Simulation summary

We ran PET-MAD-S 1.6 (machine-learned potential) on the tantalum gallium carbide Ta₄GaC₃ (P6₃/mmc, #194) and found that its stiffness matrix element C44 is 141.8 GPa and its Poisson's ratio from the Hill-averaged bulk and shear moduli is 0.284.
When a neutral Ni-on-Mg antisite (site 2 of 3) in Mg6CrNiO8 (P4/mmm) (32-atom cell) is calculated with r2SCAN meta-GGA, the DOS within ~0.4 eV of EF is 0.147 states/eV per atom, the spin polarization P close to the Fermi level is -53.43 %, the total spin magnetic moment of the cell is 12.25 μB and the largest local magnetic moment (spin contribution) is 3.059 μB.
When the neutral Mn vacancy in manganese silver tin selenide Mn₂AgSnSe₄ (I4̄2m, #121) (32 atoms per supercell) is calculated with DFT (PBEsol), the mean outward relaxation of the nearest neighbours around the defect is -0.159 Å and the largest atomic shift in the host crystal is 0.209 Å.
We ran r2SCAN meta-GGA on a (101)-oriented surface of niobium tungsten silicide Nb₄WSi₃ (I4/mcm, #140) (4.5 Å thick) and found that its surface formation energy is 2.36 J m-2.
We ran r2SCAN meta-GGA on the (001) surface of Tl2ReCl2Br4 (C2/m) (17.7 Å film) (remark: not the ground state) and found that its electron affinity (EA) is 4.67 eV.
When LaYIr₂P₂O₂ (P4mm, #99) is calculated with r2SCAN meta-GGA, the DOS within ~0.4 eV of EF is 0.315 states/eV per atom.
When the neutral In vacancy (next to 12 Cu, 3 Hf and 1 In) in intermetallic HfCu₈In₃ (P1, #1) (36 atoms per supercell) is calculated with DFT (PBEsol), the DOS within ~0.4 eV of EF is 0.293 states/eV per atom.
We ran HSE06 hybrid DFT on C incorporated on the S sublattice in Ag₄TeO₄S (P2₁3, #198) (site fraction 1/4) (remark: doubtful: it includes the strain energy of another functional's geometry) and found that its substitution energy is 5.48 eV.
We ran r2SCAN+SOC on neutral antisite Zn on the Zr sublattice in intermetallic Hf₃Zr₃ZnBi₂ (P31m, #157) (27 atoms per supercell) and found that its DOS within ~0.4 eV of EF is 0.600 states/eV per atom.
We ran HSE06 hybrid DFT on the intermetallic Pt₅Pd₃ (110) surface (P4/mmm, #123) (5.9 Å thick) and found that its E_vac − EF is 5.51 eV.
When the neutral Ir vacancy in intermetallic SrIrIn₂Ga₂ (Pmma, #51) (supercell size: 24 atoms, reference: pure elements) is calculated with r2SCAN+SOC (remark: doubtful: it includes the strain energy of another functional's geometry), the formation enthalpy is 2.05 eV.
We ran r2SCAN meta-GGA on Sb substituting for Si in Zr5Si3 (P-31m) (1 in 18) and found that its substitution energy is 0.35 eV.